{"formula": "TiMo5Sb2", "sg": "P-4m2, no. 115", "xc": "r2SCAN", "electron-phonon resistivity at 300 K [μΩ·cm]": 21}
{"formula": "CaNi2Al", "sg": "R-3m, no. 166", "xc": "r2SCAN", "electron-phonon resistivity at 300 K [μΩ·cm]": 12}